First-principles data

hexagonal Ir3Mo [#194] (r2SCAN-optimized geometry) was studied in r2SCAN + SOC, where its Fermi velocity averaged over the Fermi surface equals 5.26 ×10⁵ m/s.